DFT (r2SCAN) predicts that Sc4HfAl2 [No. 166] has an incompressibility of 72 GPa.
DFT (r2SCAN) predicts that Ba3TeO4Cl2 [Amm2] has a convex hull distance ΔE_hull of 35 meV atom⁻¹, a cohesive energy per atom of 4.76 eV/atom, a theoretical density of 4.84 g/cc and a spin-orbit-corrected formation energy per atom of -2.524 eV/atom.
DFT (r2SCAN) gives CaTaAs2 [No. 166] a main component Vzz of the EFG tensor at Ca of 0.11 ×10²¹ V/m², an EFG asymmetry parameter η at the Ca site of 0.00, an absolute value of eQV_zz/h at the calcium nucleus of 0.108 MHz, a highest-frequency Ca NQR line of 0.023 MHz, a main component Vzz of the EFG tensor at Ta of -14.7 ×10²¹ V/m² and an EFG asymmetry parameter η at the Ta site of 0.00.
r2SCAN shifted to the HSE06 gap predicts that CaSiN2 [No. 64] has a refractive index for 589 nm light polarised parallel to the a-axis of 2.13, a nb(589 nm) of 2.13 and a nc(589 nm) of 2.15.
r2SCAN+U gives Ba3ScPu2O9 [No. 156] a net magnetization of 0.049 T.
hybrid DFT (HSE06) gives FrFe(CO3)2 [R-3] a max abs(m) in Fe atomic spheres of 4.10 μB.
DFT (r2SCAN) gives KBi(NH3) [No. 8] a shortest N–H bond length of 1.02 Å, a shortest K–N bond length of 2.97 Å and a nearest-neighbour spacing d(Bi–Bi) of 3.05 Å.
DFT (r2SCAN) predicts that AcAlSeO6 [No. 149] has an ab-plane effective electron mass of 0.64 m_0 and a me* along c of 0.60 m_0.